r2SCAN meta-GGA gives an O atom (bonded to 2 In and 1 Ga; 3.50 Å from the defect) at an O vacancy holding one H (charge +1; as H on metal; the missing O was bonded to 3 In; nearest metals In at 1.9 Å, In at 2.1 Å, In at 2.1 Å, Zn at 3.2 Å and Zn at 3.4 Å) in reduced-density amorphous InGaZnO4 (ρ = 4.75 g cm⁻³) (remark: such values missed their lab check; a learned potential made the glass) a ¹⁷O C_Q of 3.40 MHz and an EFG asymmetry parameter η of 0.42.